GGA-PBEsol run on AlGaIn2Se4 [P1, no. 1], (010) biaxial strain, ε = -0.8% finished: lattice parameter a = 6.118 angstrom, cell length b = 6.282 angstrom, c = 6.788 angstrom, ρ = 5.222 g/cm3, avg. NN distance rNN = 2.563 angstrom, shortest Al–neighbor distance in the first coordination shell = 2.404 angstrom
r²SCAN+rVV10 run on Mo4SSe3Te4 [Cm, no. 8] finished: lattice parameter a = 28.06 angstrom, cell length b = 3.408 angstrom, c = 5.896 angstrom, ρ = 7.005 g/cm3, avg. NN distance rNN = 2.565 angstrom, conventional unit cell angle β = 102.1 degrees
r2SCAN meta-GGA run on Ge2LaNi2Ti [P-3m1, no. 164], (0001) biaxial strain, ε = +2% finished: lattice parameter a = 4.191 angstrom, c = 7.004 angstrom, ρ = 7.005 g/cm3, avg. NN distance rNN = 2.602 angstrom, shortest Ge–neighbor distance in the first coordination shell = 2.445 angstrom, distance from germanium to the furthest atom in its first coordination sphere = 2.812 angstrom
r2SCAN meta-GGA run on ordered Sn0.5Ge0.5 [C2/m, no. 12], (001) biaxial strain, ε = +1.6% finished: lattice parameter a = 14.53 angstrom, cell length b = 4.403 angstrom, c = 7.454 angstrom, ρ = 5.418 g/cm3, avg. NN distance rNN = 2.579 angstrom, shortest Sn–neighbor distance in the first coordination shell = 2.672 angstrom
GGA-PBEsol run on USn [R-3m], +1.6% uniaxial strain along [0001] finished: lattice parameter a = 3.074 angstrom, c = 16.81 angstrom, ρ = 12.93 g/cm3, avg. NN distance rNN = 3.074 angstrom, shortest Sn–neighbor distance in the first coordination shell = 3.074 angstrom, distance from tin to the furthest atom in its first coordination sphere = 3.316 angstrom
r2SCAN meta-GGA run on Al2Mo3 [P4/mbm, no. 127], under 10 GPa pressure finished: lattice parameter a = 6.646 angstrom, c = 3.291 angstrom, ρ = 7.810 g/cm3, avg. NN distance rNN = 2.493 angstrom, average distance from the Mo site to the atoms in its nearest-neighbour shell = 2.751 angstrom
HSE06 hybrid DFT run on KSbSr [P4/nmm, no. 129] finished: lattice parameter a = 5.627 angstrom, c = 8.404 angstrom, ρ = 3.101 g/cm3, avg. NN distance rNN = 3.369 angstrom
r2SCAN meta-GGA run on OsRh8Ru [P2/m, no. 10], (100) biaxial strain, ε = -3% finished: lattice parameter a = 4.736 angstrom, cell length b = 2.605 angstrom, c = 10.77 angstrom, ρ = 14.07 g/cm3, avg. NN distance rNN = 2.604 angstrom, shortest Os–neighbor distance in the first coordination shell = 2.605 angstrom
r2SCAN meta-GGA run on Ag3Ti2 [I4/mmm, no. 139] finished: lattice parameter a = 3.401 angstrom, c = 14.87 angstrom, ρ = 8.096 g/cm3, avg. NN distance rNN = 2.826 angstrom, min. NN distance for Ag = 2.825 angstrom
GGA-PBEsol run on Co4Rh4W [Cm, no. 8] finished: lattice parameter a = 11.07 angstrom, cell length b = 3.632 angstrom, c = 7.806 angstrom, ρ = 12.39 g/cm3, avg. NN distance rNN = 2.550 angstrom, conventional unit cell angle β = 134.8 degrees
r2SCAN meta-GGA run on Ag3BiSe4 [I-42m, no. 121], (001) biaxial strain, ε = +1.2% finished: lattice parameter a = 6.177 angstrom, c = 11.90 angstrom, ρ = 6.205 g/cm3, avg. NN distance rNN = 2.628 angstrom, shortest Se–neighbor distance in the first coordination shell = 2.613 angstrom, distance from selenium to the furthest atom in its first coordination sphere = 2.716 angstrom
r²SCAN+D3(BJ) run on ordered AlBr1.5I1.5 [P-6, no. 174], under 3 GPa pressure finished: lattice parameter a = 6.791 angstrom, c = 6.348 angstrom, ρ = 4.417 g/cm3, avg. NN distance rNN = 2.336 angstrom, average nearest-neighbor distance at the 3-coordinate Al site = 2.336 angstrom